* single gas-phase pair of neutral Al and Tc atoms, lowest-lying state found, measured from the free-atom dissociation limit: scalar-relativistic MP2 (remark: not checked against measurements) interaction energy at a separation of 0.6 Å 606.0 eV, interaction energy at a separation of 0.7 Å 370.8 eV, interaction energy at a separation of 0.8 Å 237.3 eV, interaction energy at a separation of 0.9 Å 152.7 eV, interaction energy at a separation of 1 Å 97.64 eV, interaction energy at a separation of 1.1 Å 62.06 eV
* F-terminated α-Al₂O₃(0001) (10.2 F/nm²), ligand transfer F* + Si(CH3)4 → CH3* + SiF(CH3)3, which hands CH3 to a top Al atom (originally bonded to 2 O and 2 F), simulation cell with a 1.37 nm² cross-section parallel to the surface: HSE06-D3(BJ)//r2SCAN+rVV10 (remark: r2SCAN+rVV10 missed its lab check on barriers; a higher saddle may lie on the way; the starting site has a lower form) intrinsic activation energy (relative to the adsorbed reactant) 1.04 eV, energy of the transition state relative to the isolated reactants 0.69 eV, activation energy of the reverse reaction, measured from the adsorbed products 1.43 eV, effective activation energy Ea,eff (largest uphill climb from any state to a later one, desorption included) 1.04 eV
* a shorted capacitor of polar (Pca21) Hf0.5Zr0.5O2 (001) between W(110) electrodes, 8 cation planes thick, ordered alloy, bcc W strained to fit the film, abrupt single-domain model, polarization counted from cubic fluorite, with 1 O removed for each outermost cation at its top interface, polarized toward the top interface: r2SCAN+rVV10 (remark: the same calculation in HSE06 missed its lab check) electron Schottky barrier height with polarization pointing away from the interface 1.37 eV, φBn at the interface where P points from the film into the electrode 0.48 eV, EF − EV at the interface that the polarisation points away from 3.20 eV, hole barrier height for polarization directed toward the interface 4.10 eV
* wurtzite ZnO [P6₃mc], palladium substituting for zinc, total spin moment of 2 μB in the +2 charge state and 3 μB in the +1 charge state: HISS (remark: a lower electronic state was found; such values missed their lab check) reorganization energy in charge state +1, from the optimized geometry of charge state +2 1.76 eV
* amorphous In-Ga-Zn oxide (In:Ga:Zn = 2:1:2), Ga atom (neighbours O at 1.84, 1.87 and 1.88 Å; nearest metal In at 3.03 Å; 1.68 Å from the defect) with the most spin in its sphere at an O vacancy (charge +1; the missing O was bonded to 2 Ga and 1 Zn; nearest metals Ga at 1.7 Å, Zn at 2.0 Å, Ga at 2.3 Å, Zn at 3.0 Å and In at 3.1 Å): HSE06 on r2SCAN geometries (remark: not checked against measurements; a learned potential made the glass; it may ionize in a larger cell; this method's Ga and In couplings were 30 to 70% too small in two measured radicals; the isotropic part lacks core polarization; this form is never the stable one in HSE06) Fermi contact term of the ⁶⁹Ga nucleus 2198 MHz, ⁶⁹Ga hyperfine tensor principal component with the smallest absolute value 2131 MHz, intermediate-magnitude ⁶⁹Ga A-tensor principal component 2134 MHz, principal ⁶⁹Ga hyperfine coupling constant of largest magnitude 2329 MHz
* reaction Ni(PF3)4(g) + Al(CH3)3(g) + 3/2 H2(g) → NiAl(s) + 4 PF3(g) + 3 CH4(g): RPBE//rev-vdW-DF2 (remark: this method missed its lab check, putting depositions too far uphill) reaction energy without zero-point or thermal corrections -1.92 eV, ΔrG at 200 °C, pi = 1 bar for every gas -4.18 eV, ΔrG at 300 °C, pi = 1 bar for every gas -4.64 eV, ΔrG at 400 °C, pi = 1 bar for every gas -5.09 eV
* one added water molecule (whole or as two hydroxyls) in amorphous Ga-Zn oxide (Ga:Zn = 1:5), at a site beside a void where it rests at charge 0 as two hydroxyls, with O bonded to Zn at 1.94 Å, Zn at 2.01 Å, Zn at 2.36 Å, and O bonded to Zn at 2.12 Å, Zn at 2.13 Å, Zn at 2.14 Å, Fermi level at the conduction band minimum, against water vapour: HSE06 (relaxed in HSE06) (remark: a learned potential made the glass; not checked against measurements, and a related check on crystals missed; without dispersion; one site in one model) E_form, charge state 0 -1.54 eV
* α-GaN, tantalum substituting for gallium, total spin moment of 0 μB in the +2 charge state and 1 μB in the +1 charge state: HISS (remark: such values missed their lab check) reorganization energy in charge state +2, from the optimized geometry of charge state +1 0.76 eV, Huang–Rhys factor in charge state +2, starting from the geometry of charge state +1 16, effective phonon energy ħΩ in charge state +2, along the +2/+1 configuration coordinate 43 meV, reorganization energy in charge state +1, from the optimized geometry of charge state +2 0.70 eV, Huang–Rhys factor in charge state +1, starting from the geometry of charge state +2 16, effective phonon energy ħΩ in charge state +1, along the +2/+1 configuration coordinate 39 meV
* unsupported 10-cation-layer slab model of the rutile (P42/mnm) TiO₂ (100) surface, clean surface: r2SCAN+rVV10 (remark: not checked against measurements) cation layer 7 effective coordination number (layers numbered from the higher-vacuum-level side) 5.9, cation layer 8 effective coordination number (layers numbered from the higher-vacuum-level side) 5.9, cation layer 9 effective coordination number (layers numbered from the higher-vacuum-level side) 5.7, cation layer 10 effective coordination number (layers numbered from the higher-vacuum-level side) 4.5
* gas-phase ion-pair formation e⁻ + BH(NMe2)2 → B(NMe2)2⁺ + H⁻ + e⁻: ωB97M-V//ωB97X-D3(BJ) (remark: not checked against measurements) thermochemical threshold Eth(0 K) 8.62 eV
* initially bare CoSi2(111), ending in a Si-Co-Si trilayer, after adsorbing 0.9 H per nm², simulation cell with a 1.10 nm² cross-section parallel to the surface: r2SCAN+rVV10 Φ 5.26 eV, ΔWF vs. unmodified surface -0.07 eV
* amorphous Si3N4 with 4.3 NH2 and 4.3 NH per nm², reaction N-H* + TiBr4 → N-TiBr3* + HBr, 1.16 nm² cell: r2SCAN+rVV10 (remark: not checked against measurements; its edge-sharing tetrahedra may be unusually reactive; one patch of a glass that a learned potential made; the slab has a lower form) reaction energy including product desorption, relative to the separated reactants -0.32 eV
* unmodified cobalt (0001), ordered monolayer of the carboxylic acid C13H26O2 (R-COOH → RCOO* + ½ H2, R = dodecyl), 5.44 molecules/nm², 2 per cell: rev-vdW-DF2 (remark: not checked against measurements; uncertain by about 0.2 μB) adsorbate-induced shift in the spin moment of the FM slab 0.0 μB per molecule
* surface step SiH₂OC(CH₃)(CHC(CH₃)(O))* → SiHOC(CH₃)(CHC(CH₃)(O))* + H* on the Si-terminated NiSi₂(111) surface: r2SCAN+rVV10//rev-vdW-DF2 (remark: the same calculation in rev-vdW-DF2 missed its lab check) transition-state energy relative to the adsorbed reactant 0.61 eV
* Mo_Hf in a-Hf₄₁Si₁₁N₄₈, mean of the per-site values: RPBE on r2SCAN geometries (remark: not checked against measurements; a learned potential made the glass; the electronic state varies in some hops; sites were chosen for an easy hop of the host's atom) Em (hop into adjacent Hf vacancy) 1.43 eV
* orthorhombic TiSi₂ [Fddd], ruthenium substituting for titanium, lattice parameters ordered a < b < c: r2SCAN defect relaxation volume (192-site supercell) -5.9 Å^3, shortest defect–Si distance 2.53 angstrom, Bader charge of the Ru defect atom -0.68 e
* dissociative ionization of gas-phase SnHF by electron impact to give SnH⁺ + F + 2e⁻: ωB97M-V//ωB97X-D3(BJ) (remark: not checked against measurements) thermochemical threshold Eth(0 K) 12.19 eV
* Si2N2O [Cmc21], Cu on Si's site, charge +1, spin 2, about C1 symmetry, nucleus: Cu with 1 O at 1.78 Å and 3 N at 1.85 to 1.97 Å, part of the defect and with the most spin: HSE06 (remark: not checked against measurements) copper-63 quadrupolar coupling constant 68.3 MHz, EFG asymmetry parameter η 0.82
* wurtzite AlN with Sc on 8.33% of the cation sites, (0001) film at -2% biaxial strain, one quasi-random Al44Sc4N48 cell, single domain: LDA (remark: not checked against measurements) e33 1.43 C m⁻², e31 -0.79 C m⁻², e15 -0.49 C m⁻², substrate-clamped piezoelectric coefficient (e31,f) -1.28 C m⁻²
* amorphous InGaZnO_x (In/Ga/Zn molar ratio 5/1/6), In atom (bonded to 6 O at 2.14 to 2.30 Å), pristine, quenched model 2: HSE06 on r2SCAN geometries (remark: such values missed their lab check, which had only other elements; a learned potential made the glass) ¹¹⁵In quadrupole coupling C_Q (eQV_zz/h) 102 MHz
* amorphous InGaZnO4, O atom (neighbours Ga at 1.86 Å (which has 4 O), Ga at 1.92 Å (5 O), Zn at 2.20 Å (5 O), In at 2.22 Å (6 O)), defect-free, quenched sample 3, 1 eV broadening, energy scale calibrated to ZnO's measured peak: LAK with a full core hole on r2SCAN geometries (remark: not checked against measurements; a learned potential made the glass) maximum cross-section σ_max of the 1st of 3 O K-edge absorption peaks 1.40 Mb, maximum cross-section σ_max of O K-edge absorption peak 2 of 3 0.90 Mb, O K-edge XANES intensity at the top of peak 3 of 3 (as a cross section) 0.43 Mb
* the gas-phase dissociative ionization e⁻ + GaMe2(acac) → GaMe2 + acac⁺ (rearranged) + 2 e⁻, acac: acetylacetonato: r2SCAN-D4//ωB97X-D3(BJ) (remark: not checked against measurements) thermochemical threshold Eth(0 K) 13.03 eV
* bare (110) face of Mo, one impact of a neutral 5 eV F atom, incidence: normal, aim offset: 0.1 Å from the highest Mo, impact parameters: 0.10 Å (Mo, top) and 1.47 Å (Mo, 2.1 Å below top), slab: 0 K, depth origin: highest host atom (negative = above): r2SCAN molecular dynamics (remark: the total energy wasn't well conserved; one trajectory, not a mean) kinetic energy of the substrate at t = 1.1 fs 0.00 eV, kinetic energy of the substrate at t = 8.1 fs 0.02 eV, kinetic energy of the substrate at t = 14.6 fs 0.05 eV, kinetic energy of the substrate at t = 21.1 fs 0.92 eV, kinetic energy of the substrate at t = 26.3 fs 3.46 eV, kinetic energy of the substrate at t = 34.7 fs 2.86 eV
* Ta3N5 [Cmcm], interstitial Zn, with the pure elements as reservoirs: HSE06 (remark: a lower state may be missing; not checked against measurements) energy of defect formation with the Fermi level at the gap centre -0.37 eV, thermodynamically stable charge state at EF = E_VBM + Eg/2 2 e, charge-state +2 formation energy (EF at the VB maximum) -2.65 eV